Calculated properties

formula & case & functional & remark & result \\
\hline
indium gallium oxide (amorphous, 1 In per 2 Ga) & interstitial H (charge -1) & r2SCAN meta-GGA & not checked against measurements; a learned potential made the glass; without the cell's charged background, about 0.2 eV higher per unit of positive charge; with the core hole its sign may differ; some sites include a lasting rearrangement of the glass; most sites probably have a lower form & initial-state O 1s binding-energy shift (averaged over the O within 4 Å of the defect, relative to the same atoms without it, mean over 8 sites) -0.14 eV; initial-state O 1s binding-energy shift (averaged over the O within 4 Å of the defect, relative to the same atoms without it, lowest of 8 sites) -0.25 eV; initial-state O 1s binding-energy shift (averaged over the O within 4 Å of the defect, relative to the same atoms without it, highest of 8 sites) 0.03 eV \\
am-Ga$_{2}$O$_{3}$ & O atom (bonded to 3 Ga; 3.01 Å from the defect) at an O vacancy holding one H (charge +1; as H on metal; the missing O was bonded to 3 Ga; nearest metals Ga at 1.7 Å, Ga at 1.9 Å, Ga at 2.5 Å, Ga at 3.1 Å and Ga at 3.5 Å) & r2SCAN meta-GGA & not checked against measurements; a learned potential made the glass; without the cell's charged background, about 0.2 eV higher per unit of positive charge; with the core hole its sign may differ & initial-state O 1s binding-energy shift (relative to its element's mean in the defect-free film) -0.02 eV; initial-state O 1s binding-energy shift (relative to the same atom without the defect) 0.15 eV \\
amorphous indium gallium zinc oxide with an atomic ratio of In:Ga:Zn = 1:2:1 & O atom (bonded to 2 Ga and 1 Zn; 3.19 Å from the defect) at interstitial H (charge -1; as a hydroxyl; nearest metals Ga at 2.5 Å, Ga at 2.6 Å, Zn at 2.6 Å, In at 2.8 Å and Ga at 2.8 Å) & r2SCAN meta-GGA & not checked against measurements; a learned potential made the glass; it may ionize in a larger cell; metals trap two of the electrons, and in HSE06 such forms are almost never as stable as charge +1; without the cell's charged background, about 0.2 eV higher per unit of positive charge; with the core hole its sign may differ & initial-state O 1s binding-energy shift (relative to its element's mean in the defect-free film) -0.15 eV; initial-state O 1s binding-energy shift (relative to the same atom without the defect) -0.03 eV \\
low-density amorphous structure of InGaZnO$_{4}$ at 4.75 grams per cubic centimetre & O atom (bonded to 1 In, 1 Ga and 2 Zn; 3.37 Å from the defect) at an O vacancy (charge +2; the missing O was bonded to 1 Ga and 2 Zn; nearest metals Ga at 2.5 Å, Zn at 2.8 Å, Zn at 2.9 Å, In at 3.0 Å and Ga at 3.7 Å) & r2SCAN meta-GGA & not checked against measurements; a learned potential made the glass; without the cell's charged background, about 0.2 eV higher per unit of positive charge; with the core hole its sign may differ & initial-state O 1s binding-energy shift (relative to its element's mean in the defect-free film) 0.21 eV; initial-state O 1s binding-energy shift (relative to the same atom without the defect) 0.01 eV \\
amorphous In-Ga-Zn oxide (In:Ga:Zn = 4:2:3) & O atom (bonded to 2 In and 1 Ga; 1.74 Å from the defect) at an O vacancy holding two H (charge +2; as one H on metal and a hydroxyl; the missing O was bonded to 3 In; nearest metals In at 2.0 Å, In at 2.2 Å, In at 2.2 Å, Ga at 3.0 Å and Zn at 3.1 Å) & r2SCAN meta-GGA & not checked against measurements; a learned potential made the glass; without the cell's charged background, about 0.2 eV higher per unit of positive charge; with the core hole its sign may differ & initial-state O 1s binding-energy shift (relative to its element's mean in the defect-free film) 0.44 eV; initial-state O 1s binding-energy shift (relative to the same atom without the defect) 0.81 eV \\
amorphous indium gallium zinc oxide with an atomic ratio of In:Ga:Zn = 2:2:1 & O atom (bonded to 1 In and 2 Ga; 3.62 Å from the defect) at interstitial H (charge +1; as a hydroxyl; nearest metals Ga at 2.3 Å, Zn at 2.5 Å, Zn at 2.9 Å, In at 3.0 Å and In at 3.1 Å) & r2SCAN meta-GGA & not checked against measurements; a learned potential made the glass; without the cell's charged background, about 0.2 eV higher per unit of positive charge; with the core hole its sign may differ & initial-state O 1s binding-energy shift (relative to its element's mean in the defect-free film) 0.18 eV; initial-state O 1s binding-energy shift (relative to the same atom without the defect) 0.10 eV \\
amorphous In-Ga-Zn oxide (In:Ga:Zn = 2:1:1) & O atom (bonded to 4 In; 3.26 Å from the defect) at an O vacancy holding two H (charge +2; as one H on metal and a hydroxyl; the missing O was bonded to 1 In, 1 Ga and 1 Zn; nearest metals Ga at 1.8 Å, Zn at 2.1 Å, In at 2.1 Å, Ga at 3.0 Å and Zn at 3.6 Å) & r2SCAN meta-GGA & not checked against measurements; a learned potential made the glass; includes a lasting rearrangement of the glass; without the cell's charged background, about 0.2 eV higher per unit of positive charge; with the core hole its sign may differ & initial-state O 1s binding-energy shift (relative to its element's mean in the defect-free film) 0.28 eV; initial-state O 1s binding-energy shift (relative to the same atom without the defect) 0.27 eV \\
amorphous indium gallium zinc oxide with an atomic ratio of In:Ga:Zn = 1:3:2 & O atom (bonded to 2 Ga and 2 Zn; 3.34 Å from the defect) at an O vacancy holding one H (charge -1; as H on metal; the missing O was bonded to 3 Ga; nearest metals Ga at 1.4 Å, In at 2.1 Å, Zn at 2.4 Å, Ga at 3.3 Å and Ga at 3.4 Å) & r2SCAN meta-GGA & not checked against measurements; a learned potential made the glass; metals trap two of the electrons, and in HSE06 such forms are almost never as stable as charge +1; without the cell's charged background, about 0.2 eV higher per unit of positive charge; with the core hole its sign may differ & initial-state O 1s binding-energy shift (relative to its element's mean in the defect-free film) -0.42 eV; initial-state O 1s binding-energy shift (relative to the same atom without the defect) -0.09 eV \\